Computed values

Formula  Symmetry  Case  Functional  Result  experiment
Y4Sc2AlInN8  #6  -  MACE-MPA-0 (machine-learned potential)  formation energy from the elements -1.38 eV atom⁻¹  -
WC-type molybdenum mononitride (11-20) surface  #187  8.5 Å slab  DFT (LDA)  work function Φ 4.64 eV  MoN (phase not stated): work function 5.33 eV (capacitor top electrode material)